amorphous InGaZnO_x (In/Ga/Zn molar ratio 3/1/1), O atom (bonded to 4 In; 3.86 Å from the defect) at an O vacancy holding one H (charge +1; as H on metal; the missing O was bonded to 1 In and 2 Ga; nearest metals Ga at 1.9 Å, Ga at 2.2 Å, In at 2.8 Å, In at 3.4 Å and In at 3.5 Å) by r2SCAN meta-GGA (remark: not checked against measurements; a learned potential made the glass; without the cell's charged background, about 0.2 eV higher per unit of positive charge; with the core hole its sign may differ) -> initial-state O 1s binding-energy shift (relative to its element's mean in the defect-free film) 0.10 eV, initial-state O 1s binding-energy shift (relative to the same atom without the defect) 0.11 eV
amorphous gallium zinc oxide with an atomic Ga:Zn ratio of 1:5, O atom (bonded to 2 Ga and 1 Zn; 2.88 Å from the defect) at an O vacancy holding one H (charge -1; as H on metal; the missing O was bonded to 1 Ga and 3 Zn; nearest metals Ga at 1.6 Å, Zn at 1.8 Å, Zn at 2.1 Å, Zn at 2.7 Å and Ga at 3.2 Å) by r2SCAN meta-GGA (remark: not checked against measurements; a learned potential made the glass; metals trap two of the electrons, and in HSE06 such forms are almost never as stable as charge +1; without the cell's charged background, about 0.2 eV higher per unit of positive charge; with the core hole its sign may differ) -> initial-state O 1s binding-energy shift (relative to its element's mean in the defect-free film) 0.47 eV, initial-state O 1s binding-energy shift (relative to the same atom without the defect) 0.19 eV
amorphous indium zinc oxide with an atomic In:Zn ratio of 2:1, O atom (bonded to 2 In and 1 Zn; 2.82 Å from the defect) at an O vacancy with one H 3.7 Å away (charge -1; as H on metal; the missing O was bonded to 1 In and 2 Zn; the metals nearest to the vacant site are Zn at 1.7 Å, In at 1.8 Å, Zn at 1.8 Å, Zn at 3.0 Å and In at 3.4 Å) by r2SCAN meta-GGA (remark: not checked against measurements; a learned potential made the glass; it may ionize in a larger cell; metals trap two of the electrons, and in HSE06 such forms are almost never as stable as charge +1; without the cell's charged background, about 0.2 eV higher per unit of positive charge; with the core hole its sign may differ) -> initial-state O 1s binding-energy shift (relative to its element's mean in the defect-free film) -0.56 eV, initial-state O 1s binding-energy shift (relative to the same atom without the defect) -0.16 eV
amorphous In-Ga-Zn oxide (In:Ga:Zn = 1:1:2), O atom (bonded to 2 In and 1 Ga; 3.13 Å from the defect) at an O vacancy with one H 2.4 Å away (charge -1; as H on metal; the missing O was bonded to 1 In, 1 Ga and 2 Zn; the metals nearest to the vacant site are Zn at 1.5 Å, Zn at 1.6 Å, In at 2.0 Å, Ga at 3.0 Å and Ga at 3.6 Å) by r2SCAN meta-GGA (remark: not checked against measurements; a learned potential made the glass; it may ionize in a larger cell; metals trap two of the electrons, and in HSE06 such forms are almost never as stable as charge +1; includes a lasting rearrangement of the glass; without the cell's charged background, about 0.2 eV higher per unit of positive charge; with the core hole its sign may differ) -> initial-state O 1s binding-energy shift (relative to its element's mean in the defect-free film) 0.13 eV, initial-state O 1s binding-energy shift (relative to the same atom without the defect) -0.10 eV